Formula, Symmetry, System, Functional, Remark, Result
Nb2V2C3, "C2/m, no. 12", -, HSE06 hybrid DFT, -, density of electronic states g(E) within roughly 0.4 eV on either side of the Fermi level 0.368 states/eV per atom
Mo9Pt2Ag, "P2/m, no. 10", "tungsten replacing molybdenum (WMo) (site 2 of 4), 1 in 18", r2SCAN meta-GGA, -, density of electronic states g(E) within roughly 0.4 eV on either side of the Fermi level 0.742 states/eV per atom
Rh6NiPt, "Cmmm, no. 65", -, DFT (PBEsol), doubtful: it relaxed to a cell whose proportions differ from the given one's by over 8%, density of electronic states g(E) within roughly 0.4 eV on either side of the Fermi level 1.493 states/eV per atom; spin polarization near the Fermi level -1.66 %; isotropic shear modulus μ (Hill approximation) 150.2 GPa; VRH Young's modulus 383.1 GPa; highest Gamma-point phonon wavenumber of the calculated cell 260.8 cm^-1; largest local magnetic moment (spin contribution) 0.393 μ_B
Pd6ZnIn5, "C2/m, no. 12", "cobalt replacing palladium (CoPd) (next to 7 In, 6 Pd and 1 Zn), 1 in 12", DFT (PBEsol), -, density of electronic states g(E) within roughly 0.4 eV on either side of the Fermi level 0.404 states/eV per atom; spin polarization near the Fermi level -10.98 %; largest local magnetic moment (spin contribution) 0.907 μ_B
Fe2P-type Pt2Ge, P-62m, -, AM05, -, density of electronic states g(E) within roughly 0.4 eV on either side of the Fermi level 0.248 states/eV per atom
TiSnS4, "P21/c, no. 14", -, r2SCAN meta-GGA, -, density of electronic states g(E) within roughly 0.4 eV on either side of the Fermi level 0.305 states/eV per atom
orthorhombic PtSi, -, "zirconium replacing platinum (ZrPt), 25% Zr", r2SCAN meta-GGA, -, density of electronic states g(E) within roughly 0.4 eV on either side of the Fermi level 0.434 states/eV per atom
BaCo2B2, "I4/mmm, no. 139", -, r2SCAN+rVV10, -, density of electronic states g(E) within roughly 0.4 eV on either side of the Fermi level 0.380 states/eV per atom
TaNbN2, "P-3m1, no. 164", "sulfur replacing nitrogen (SN), 12.5% S", r2SCAN meta-GGA, -, density of electronic states g(E) within roughly 0.4 eV on either side of the Fermi level 0.329 states/eV per atom
Al8C3N4, "R-3m, no. 166", -, r2SCAN+D3(BJ), -, density of electronic states g(E) within roughly 0.4 eV on either side of the Fermi level 0.080 states/eV per atom
FeNi3B2, "C2, no. 5", "zinc replacing nickel (ZnNi) (next to 4 B, 4 Fe and 7 Ni), 16.7% Zn", HSE06 hybrid DFT, -, density of electronic states g(E) within roughly 0.4 eV on either side of the Fermi level 0.249 states/eV per atom; spin polarization near the Fermi level -15.15 %; M_tot per cell 5.245 μ_B; largest local magnetic moment (spin contribution) 2.840 μ_B
Ti2Co3Ge, "P63/mmc, no. 194", "arsenic replacing germanium (AsGe), 1 in 6", HISS, -, density of electronic states g(E) within roughly 0.4 eV on either side of the Fermi level 0.519 states/eV per atom
Ba2PtCuSb2, P-6m2, -, HSE06 hybrid DFT, doubtful, density of electronic states g(E) within roughly 0.4 eV on either side of the Fermi level 0.265 states/eV per atom
Sr2RuGa6, "P-3, no. 147", "mercury replacing gallium (HgGa), 1 in 18", DFT (PBEsol), -, density of electronic states g(E) within roughly 0.4 eV on either side of the Fermi level 0.454 states/eV per atom
Ti5Se4, "I4/m, no. 87", "tellurium replacing selenium (TeSe), 1 in 12", r2SCAN meta-GGA, -, density of electronic states g(E) within roughly 0.4 eV on either side of the Fermi level 0.752 states/eV per atom
TiTa3Nb2C3, "P3m1, no. 156", "neutral titanium vacancy (VTi), 36-atom cell", DFT (PBEsol), -, density of electronic states g(E) within roughly 0.4 eV on either side of the Fermi level 0.515 states/eV per atom
AlB2-type NbB2, "P6/mmm, no. 191", "neutral carbon interstitial defect (C_i), 24-atom cell", optB88-vdW, -, density of electronic states g(E) within roughly 0.4 eV on either side of the Fermi level 0.297 states/eV per atom
TaSe3, "P21/m, no. 11", -, r2SCAN+SOC, -, density of electronic states g(E) within roughly 0.4 eV on either side of the Fermi level 0.170 states/eV per atom
NaCl-type GaTe, -, "zinc replacing gallium (ZnGa), 1 in 27", DFT (PBEsol), doubtful, density of electronic states g(E) within roughly 0.4 eV on either side of the Fermi level 0.423 states/eV per atom
V11Mo, "Immm, no. 71", "neutral vanadium vacancy (Vac_V) (site 4 of 5), 24-atom cell", HSE06 hybrid DFT, -, density of electronic states g(E) within roughly 0.4 eV on either side of the Fermi level 1.077 states/eV per atom
LaAu5Ga2Sn, "P4/mmm, no. 123", "neutral tin vacancy (VSn), 36-atom cell", r2SCAN meta-GGA, -, density of electronic states g(E) within roughly 0.4 eV on either side of the Fermi level 0.363 states/eV per atom
BaInP, "Pnma, no. 62", -, DFT-LDA, -, density of electronic states g(E) within roughly 0.4 eV on either side of the Fermi level 0.202 states/eV per atom
Ti3Pd3Ge2Si, "P-62m, no. 189", -, HSE06 hybrid DFT, "doubtful: the average over energy may be far from the value at the Fermi level itself, and can even change the other way", density of electronic states g(E) within roughly 0.4 eV on either side of the Fermi level 0.340 states/eV per atom
Ca2Zn2Bi3, "P-1, no. 2", "indium replacing bismuth (InBi) (next to 1 Bi, 6 Ca and 1 Zn), 1 in 12", r2SCAN+SOC, -, density of electronic states g(E) within roughly 0.4 eV on either side of the Fermi level 0.186 states/eV per atom